Simulation summary

Task: estimate the PBEsol result for LiFePb2O6 in C2/c (remark: not the ground state; without LO-TO splitting).
Answer: top optical phonon 555 cm-1